DFT results

Ti_Hf (site 1 of 2) in Hf₂TaNb₃N₆ (P3m1) (sublattice concentration 1/8) was studied in HSE, where its density of states within about 0.4 eV of the Fermi level equals 0.178 states/eV per atom.

The (010) surface of CsBeBr3 (Cmc21) (7.1 Å film) was studied in N12-SX, where its calculated smallest direct gap equals 5.745 eV.

Cs2NaErF6 (I4/mmm) was studied in r²SCAN-L (remark: not the ground state), where its largest spin moment on one atom equals 2.837 μB.

Within MACE-MPA-0 (machine-learned potential), a (100)-oriented surface of Hf₄Se (I4̄2d) (8.2 Å thin film) is found to have a surface energy of 1.17 J/m².

Neutral V_Si (site 4 of 5) in SnSi₅CGe₅ (Cm) (36 atoms/cell) was studied in r²SCAN, where its density of states within about 0.4 eV of the Fermi level equals 0.186 states/eV per atom.

W5Al (C2/m) was studied in GGA-PBEsol, where its calculated band gap equals 0.00 eV.

Within BLYP, a (0001)-oriented surface of AgCu₈ (R3̄) (12.5 Å thin film) (remark: doubtful) is found to have a density of states within about 0.2 eV of the Fermi level of 0.331 states/eV per atom.

Within vdW-DF2, a (110)-oriented surface of Fr₂RbLuF₆ (Fm3̄m) (6.8 Å thin film) is found to have a calculated band gap of 4.10 eV.

A (112̄0)-oriented surface of Ir₂CoAl (P3m1) (8.1 Å thin film) was studied in GGA-PBEsol, where its work function equals 4.67 eV.

Within MACE-MPA-0 (machine-learned potential), Ta₃MoW₂Al₂ (I4mm) is found to have a bulk modulus of 203 GPa.

Within GGA-PBEsol, a (110)-oriented surface of Pt₈Sb (I4/mmm) (11.9 Å thin film) is found to have a work function of 5.65 eV.

The (100) surface of YNbSi (P4/nmm) (13.9 Å film) was studied in SCAN+rVV10 (remark: doubtful: it includes the strain energy of another functional's geometry), where its surface energy equals 2.04 J/m².

A (101) film of SrRuGa (about 8 Å thick (on the ordered crystal's own axes), with Al for the outermost Ga) was studied in HSE, where its calculated band gap equals 0.00 eV.

Pd substituting for Zn in Y5Zn2Bi (I4/mcm) (1 in 8) was studied in r²SCAN, where its lattice constant a equals 8.118 Å, its lattice constant c equals 13.01 Å, its mean distance from the doped site to its 9 nearest neighbours equals 3.014 Å and its change in volume per atom equals -0.166 %.

A (100)-oriented surface of HfTi₂Ga₂ (P4/mbm) (14.4 Å thin film) was studied in HSE, where its work function equals 4.07 eV.

TiNb₂Sb (P4₂/mmc) was studied in MS0, where its density of states within about 0.4 eV of the Fermi level equals 1.018 states/eV per atom.

Within HSE, InGaAs₂ (R3) is found to have a calculated gap between filled and empty levels of 0.133 eV.

Within PET-MAD-S 1.6 (machine-learned potential), Cu₂GaBSe₂S₂ (Ama2) is found to have a shear modulus (Hill average) of 36.45 GPa, a Young's modulus (Hill average) of 94.70 GPa, a highest zone-centre vibration of the computed cell of 693.0 cm⁻¹, an energy of mixing from Cu2GaBSe4 and Cu2GaBS4 in the Ama2 structure of 6.589 meV/atom, a Poisson's ratio (Hill average) of 0.299 and a longitudinal speed of sound in a polycrystal of 5.045 km/s.

NbV₆Mo₂ (C2/m) was studied in HSE (remark: doubtful: it includes the strain energy of another functional's geometry), where its formation energy equals -0.05 eV per atom.

Within r²SCAN+D3(BJ), a (101̄0)-oriented surface of Ti₆NO (P3̄1c) (8.9 Å thin film) is found to have a density of states within about 0.2 eV of the Fermi level of 0.724 states/eV per atom.

Li_Pd in Y₂Pd₂In (P4/mbm) (sublattice concentration 1/12) was studied in HSE, where its density of states within about 0.4 eV of the Fermi level equals 0.448 states/eV per atom.

The (100) surface of AgNbSe3 (Cmcm) (3.5 Å film) was studied in HISS, where its calculated smallest direct gap equals 1.697 eV.

Within PET-OMat-S (machine-learned potential), NbRuNiAl (I4̄m2) is found to have a volume of 14.3 Å³ per atom.

The (010) surface of In2AlP3 (Cm) (6.1 Å film) was studied in r²SCAN, where its electron affinity equals 4.80 eV.

A (112̄0) slab of GdCuO₂ (with a thickness of about 7 Å, orientation given in the ordered crystal's own axes) was studied in r²SCAN, where its ionization energy equals 3.90 eV.

Within GGA-PBEsol, neutral V_Sn in SrMnSn (P4/nmm) (24 atoms per supercell, pure elements as reference) is found to have a formation energy of 2.87 eV.

Within rev-vdW-DF2, SrPb₂O₂BrCl (P1̄) is found to have an energy of mixing from SrPb2O2Cl2 and SrPb2O2Br2 in the C2/m structure of 1.904 meV/atom.

Neutral V_Pt (site 1 of 4) in Nb₂Pt₉Al (P4/mmm) (24 atoms/cell) was studied in r²SCAN+SOC, where its density of states within about 0.4 eV of the Fermi level equals 0.612 states/eV per atom.

Within r²SCAN+SOC, a (100)-oriented surface of InCu₃Au₄Sn₄ (C2/m) (13.2 Å thin film) (remark: doubtful: it includes the strain energy of another functional's geometry) is found to have a surface energy of 0.66 J/m².

Within GGA-PBEsol, WRh3 (C2/m) is found to have a density of states within about 0.4 eV of the Fermi level of 0.724 states/eV per atom.

Ca₆ZnAl (C2/m) was studied in GGA-PBEsol, where its density of states within about 0.4 eV of the Fermi level equals 0.868 states/eV per atom.

Within HSE, a (110) slab of aluminium selenide (thickness ~7 Å, Te replacing the outermost Se atoms) is found to have an electron affinity of 3.56 eV.